DFT results

Crystal & Symmetry & Case & Functional & Remark & Surface energy [J/m2] \\
\hline
Rb4Au2O & C2/m & (010) surface, 4.3 Å film & SevenNet-l3i5 (machine-learned potential) & - & 0.10 \\
monoclinic VNb$_5$ (010) & No. 12 & 6.8-Å-thick slab & DFT-r2SCAN & doubtful: it includes the strain energy of another functional's geometry & 2.13 \\
orthorhombic CuPd$_2$Zr (100) & No. 59 & 9.1-Å-thick slab & rev-vdW-DF2 & doubtful: it includes the strain energy of another functional's geometry & 1.81 \\
orthorhombic InNi$_5$ (100) & No. 65 & 7.3-Å-thick slab & DFT-r2SCAN & doubtful & 1.99 \\
trigonal Zn$_2$Au$_2$LaMg (11$\bar{2}$0) & No. 164 & 6.7-Å-thick slab & DFT-PBEsol & - & 1.15 \\
trigonal Al$_2$In$_2$AsSb$_3$ (11$\bar{2}$0) & No. 156 & 4.4-Å-thick slab & DFT-HSE06 & doubtful: it includes the strain energy of another functional's geometry & 0.41 \\
tetragonal PdTa$_2$ (001) & No. 129 & 9.3-Å-thick slab & DFT-r2SCAN & - & 3.48 \\
hexagonal WNiP$_2$ (10$\bar{1}$0) & No. 194 & 8.6-Å-thick slab & DFT-HSE06 & doubtful: it includes the strain energy of another functional's geometry & 2.01 \\
monoclinic RhRu$_5$ (100) & No. 12 & 4.7-Å-thick slab & DFT (LDA) & doubtful: it includes the strain energy of another functional's geometry & 3.63 \\
orthorhombic PbBa$_2$ (001) & No. 62 & 21.2-Å-thick slab & DFT-PBEsol & - & 0.72 \\
cubic AlAg (001) & No. 227 & 8.0-Å-thick slab & DFT-r2SCAN & - & 1.10 \\
hexagonal Au$_2$Sb (0001) & No. 194 & 12.8-Å-thick slab & r2SCAN+SOC & - & 1.22 \\
orthorhombic MoV$_2$Si (110) & No. 40 & 9.6-Å-thick slab & PET-MAD-S 1.6 (machine-learned potential) & - & 2.85 \\
tetragonal Al$_2$CuAgS$_4$ (100) & No. 121 & 10.6-Å-thick slab & DFT-PBEsol & - & 1.21 \\
orthorhombic AlCu$_5$Ni$_6$ (001) & No. 71 & 5.3-Å-thick slab & DFT-HSE06 & doubtful: it includes the strain energy of another functional's geometry & 1.85 \\
orthorhombic Al$_8$Cu$_3$Ag$_2$ (110) & No. 65 & 20.5-Å-thick slab & DFT-PBEsol & - & 1.12 \\
hexagonal Ga$_4$YbMg (11$\bar{2}$0) & No. 187 & 6.5-Å-thick slab & DFT-HSE06 & doubtful: it includes the strain energy of another functional's geometry & 0.89 \\
trigonal AlNi (11$\bar{2}$0) & No. 156 & 5.4-Å-thick slab & EAM (force field) & - & 1.63 \\
AgH3NBr & P21/m & (010) surface, 14.8 Å film & DFT-r2SCAN & - & 0.13 \\
tetragonal ZnNiTi$_4$ (101) & No. 123 & 11.4-Å-thick slab & DFT-r2SCAN & - & 2.26 \\
monoclinic Ga$_3$PAs$_2$ (100) & No. 5 & 5.9-Å-thick slab & MS0 & doubtful: it includes the strain energy of another functional's geometry & 0.82 \\
tetragonal PtTe (101) & No. 131 & 10.2-Å-thick slab & PET-OMAD-S (machine-learned potential) & - & 0.65 \\
tetragonal Co$_4$Ir$_5$ (100) & No. 139 & 7.8-Å-thick slab & PET-OMat-S (machine-learned potential) & not the ground state & 2.65 \\
orthorhombic CdMgO$_2$ (010) & No. 59 & 9.0-Å-thick slab & DFT-r2SCAN & - & 0.80 \\